formula & symmetry & system & functional & E(lowest empty d) − E$_{CBM}$ (G0W0, r2SCAN starting point) [eV] \\
\hline
rhombohedral Fe1 O3 Rh1 & R3c, no. 161 & start: r²SCAN & spin-polarised G0W0@r2SCAN & 0.00 \\
Mg3VO4 & Pm-3m & start: r²SCAN & spin-polarised G0W0@r2SCAN & 1.85 \\
rock-salt nickel oxide & - & start: r²SCAN & spin-polarised G0W0@r2SCAN & 0.24 \\
FeF3 & P6322 & start: r²SCAN & spin-polarised G0W0@r2SCAN & 0.00 \\